First-principles data

Compound, Symmetry, Case, Method, Remark, Result, experimental value
Lu1 N4 Zr3, Pm-3m, -, DFT-PBEsol, -, compression modulus 251 GPa, -
Bi2O2Se (bismuth oxyselenide), Immm, -, MACE-MPA-0 (machine-learned potential), without LO-TO splitting, highest-frequency Γ mode without LO–TO splitting 300 1/cm, -
Cl5 Cs1 Rb4, Immm, -, DFT-r2SCAN, -, average volume per atom 37.6 Å^3/atom, -
Mg5 S2 Se3 Te1 Zn1, P1, -, DFT-PBEsol, -, aggregate compressional wave velocity VP 4.601 km s⁻¹; aggregate shear-wave velocity VS 2.187 km s⁻¹; Debye temperature (elastic) 249.8 K, -
Cl6 Si1 Tl2, Fm-3m, -, WC, without LO-TO splitting, highest-frequency Γ mode without LO–TO splitting 423 1/cm, -
InGa3Te3S, P3m1, +2% biaxial strain in the (0001) plane, r²SCAN+D3(BJ), -, total energy per atom referenced to zero strain 6.757 meV atom⁻¹; ⟨σ∥⟩ (tension positive) 1.776 GPa, -
YSc2In3TeS5, Cm, -, DFT-PBEsol, doubtful: the cell and its end members may not have kept one structure, formation energy referenced to the C2/m phases of YSc2In3Te6 and YSc2In3S6 0.684 meV atom⁻¹, -
Sc2MoAl5, I4mm, -, PET-OMat-S (machine-learned potential), -, lowest zone-center optical phonon frequency (negative if imaginary) 66.64 1/cm, -
B2 cadmium monoxide, -, -, DFT (LDA), doubtful: it includes the strain energy of another functional's geometry, ΔHf -0.85 eV per atom, "CdO (cubic, Fm-3m): formation enthalpy = -258.4 kJ/mol (298 K)"
Co2 Nb1 Ti8 V1, I4/mmm, ε_biax = +1% in the (001) plane, HSEsol+SOC, -, calculated bandgap energy 0.00 eV, -
Al3As2Sb, I-4m2, +2.25% biaxial strain in the (110) plane, DFT-r2SCAN, without LO-TO splitting, highest-frequency Γ mode without LO–TO splitting 368 1/cm, -
Ba2 Li2 S5 Zr1, C2/m, ε_biax = -0.5% in the (001) plane, DFT-r2SCAN, -, total energy per atom referenced to zero strain 0.382 meV atom⁻¹; ⟨σ∥⟩ (tension positive) -0.525 GPa, -
Ge2 Ni1 Pd1 Si2, R-3m, at the lattice parameters of CoNiGe2Si2, HISS, -, calculated bandgap energy 0.00 eV, -
Nb2GaC (niobium gallium carbide), R-3m, -, SCAN, -, "near-Fermi-level density of states (DOS, window half-width ≈ 0.2 eV) 0.428 states/eV per atom; mean Fermi speed 5.097 10⁵ m/s; relative energy vs. the R3m polymorph 94.92 meV atom⁻¹", -
Hf2V2C3N, Pmmm, -, DFT-PBEsol, -, Debye temperature (elastic) 652.7 K, -
Al2 Se4 Te1, I4/m, under uniaxial strain of -2% in the [110] direction, DFT-PBEsol, -, calculated smallest direct gap 1.747 eV, -
Al1 Ir2 Y1 Zr1, I-4m2, under uniaxial strain of -2.4% in the [001] direction, DFT-r2SCAN, without LO-TO splitting, highest-frequency Γ mode without LO–TO splitting 327 1/cm, -
Ag1 Na1 Rb2 Se4 Ti1, C222, -, DFT-r2SCAN, -, average volume per atom 31.6 Å^3/atom, -
NaSi (sodium monosilicide), P3m1, -, DFT (LDA), doubtful: it includes the strain energy of another functional's geometry, ΔHf 0.01 eV per atom, -
Zn2SSe, C2, -, DFT-r2SCAN, -, average volume per atom 21.1 Å^3/atom, -
Mo2 Nb1 Re1 Se8, Pmm2, "ε_biax = +3% in the (010) plane, all other strains zero", DFT-HSE06, -, "near-Fermi-level density of states (DOS, window half-width ≈ 0.4 eV) 0.268 states/eV per atom", -
Ca1 Mo1 Se4, I41/a, -, PET-OMat-S (machine-learned potential), without LO-TO splitting, highest-frequency Γ mode without LO–TO splitting 333 1/cm, -
Hg2 S1 Se4 Zn3, R3m, ε_biax = +1.2% in the (11-20) plane, Stillinger-Weber (force field), -, lowest zone-center optical phonon frequency (negative if imaginary) 33.49 1/cm, -
reidite (zirconium(IV) silicate), I41/a, ε_biax = +0.8% in the (001) plane, PET-OMAD-S+D3(BJ) (machine-learned potential), -, lowest zone-center optical phonon frequency (negative if imaginary) 196.8 1/cm, -
Al1 Co3 V2, P4/mmm, -, PET-OMat-S (machine-learned potential), -, ΔHf -0.28 eV per atom, -
O6 Os1 Ru1 Sr1, P312, -, DFT-PBEsol, -, compression modulus 100 GPa, -
As2 Mg1 O6, C2/m, -, DFT-PBEsol, without LO-TO splitting, highest-frequency Γ mode without LO–TO splitting 938 1/cm, -
TiNiSi4, P4/mmm, -1.6% biaxial strain in the (100) plane, SCAN+rVV10, -, average volume per atom 14.1 Å^3/atom, -
Au2 Ba1 P4, Fddd, ε_biax = -1% in the (010) plane, HISS, -, calculated smallest direct gap 1.387 eV; total energy per atom referenced to zero strain 0.845 meV atom⁻¹; ⟨σ∥⟩ (tension positive) -0.580 GPa, -
C2 Hf1 N1 Ti2, P3m1, -, r²SCAN-L, -, average volume per atom 10.7 Å^3/atom, -
Ba4 Bi5 Zn1, C2/m, -, DFT-r2SCAN, -, ΔHf -0.85 eV per atom, -
Se1 Te1 Zn2, R-3m, -, DFT (LDA), -, average volume per atom 19.7 Å^3/atom, -